Computed values

r2SCAN meta-GGA gives a (11-20)-oriented slab of Ba<sub>2</sub>MgAu<sub>6</sub>Al (about 10 Å thick (on the ordered crystal's own axes)) a mean density of states in a window of roughly ±0.2 eV centred on E<sub>F</sub> of 0.378 states/eV per atom.